First-principles data

| Compound | Symmetry | Case | Theory | Remark | Hole mass (harmonic mean over directions) [m_e] |
|---|---|---|---|---|---|
| hexagonal InLiO2 | P6_3/mmc, no. 194 | in the YLiO2 lattice | r2SCAN | doubtful | 2.078 |